{"compound": "Ca2SiO4(010) (Pnma) covered by RbHoS2(10-14) (R-3m)", "method": "r2SCAN+rVV10", "interfacial work of separation [J m-2]": 0.922, "shortest distance across the interface [Å]": 2.16, "interface dipole [eV]": 0.688}